Simulation summary

crystal & system & method & remark & thermochemical onset at 0 K [eV] \\
\hline
gas-phase dissociative electron attachment e⁻ + AlHMe → AlMe + H⁻ & - & CCSD(T)//ωB97X-D3(BJ) & not checked against measurements & 1.21 \\
gas-phase dissociative electron attachment e⁻ + IrCp(CO)(PH3) → Ir(CO)(PH3)⁻ + Cp & - & r2SCAN-D4//ωB97X-D3(BJ) & not checked against measurements & 2.45 \\
gas-phase ion-pair formation e⁻ + MgMe(NH2) → MgMe⁺ + NH2⁻ + e⁻ & - & B2GP-PLYP-D3(BJ)//ωB97X-D3(BJ) & not checked against measurements & 9.51 \\
gas-phase dissociative electron attachment e⁻ + AlCl(OEt) → Al(OEt) + Cl⁻ & - & B2GP-PLYP-D3(BJ)//ωB97X-D3(BJ) & not checked against measurements & -0.52 \\
electron-impact cracking of CF₃CHFCHF₂ gas to CHF₂CFCF₃⁺ + H + 2e⁻ & parent molecule: 1,1,1,2,3,3-hexafluoropropane & CCSD(T)//ωB97X-D3(BJ) & - & 14.10 \\
gas-phase DEA reaction NH₂F + e⁻ → NHF + H⁻ & - & B2GP-PLYP-D3(BJ)//ωB97X-D3(BJ) & not checked against measurements & 3.22 \\
I⁺ fragment ion production via e⁻ + SrI₂ → SrI + I⁺ + 2e⁻ in the gas phase & - & CCSD(T)//ωB97X-D3(BJ) & not checked against measurements & 13.87 \\
gas-phase dissociative electron attachment e⁻ + C2F5COF → C2F5 + FCO⁻ (much stretched) & parent molecule: pentafluoropropionyl fluoride & r2SCAN-D4//ωB97X-D3(BJ) & not checked against measurements & 1.32 \\
the gas-phase dissociative electron attachment e⁻ + [InCl3]2 → InCl3⁻ + InCl3 & - & B2GP-PLYP-D3(BJ)//ωB97X-D3(BJ) & not checked against measurements & -1.00 \\
gas-phase dissociative electron attachment e⁻ + SH(NMe2) → SH + NMe2⁻ & - & r2SCAN-D4//ωB97X-D3(BJ) & not checked against measurements & 1.86 \\
BO⁻ + F dissociation channel of electron attachment to an isolated BOF molecule & - & r2SCAN-D4//ωB97X-D3(BJ) & not checked against measurements & 4.45 \\
the gas-phase dissociative ionization e⁻ + GeH2(OH) → GeH2 + OH⁺ + 2 e⁻ & - & CCSD(T)//ωB97X-D3(BJ) & not checked against measurements & 16.08 \\
gas-phase dissociative ionization e⁻ + MeOCH2CH2OMe → CH3OCH2CH2O + CH3⁺ + 2 e⁻ & parent molecule: 1,2-dimethoxyethane & ωB97M-V//ωB97X-D3(BJ) & - & 13.19 \\
gas-phase DEA reaction SiH₂Cl + e⁻ → SiHCl + H⁻ & - & r2SCAN-D4//ωB97X-D3(BJ) & not checked against measurements & 2.07 \\
the gas-phase ion-pair formation e⁻ + SbCl2Br → SbClBr⁺ + Cl⁻ + e⁻ & - & CCSD(T)//ωB97X-D3(BJ) & not checked against measurements & 7.96 \\
the gas-phase dissociative ionization e⁻ + Zr(CF3)Cl3 → ZrCl3 + CF3⁺ + 2 e⁻ & - & r2SCAN-D4//ωB97X-D3(BJ) & not checked against measurements & 11.78 \\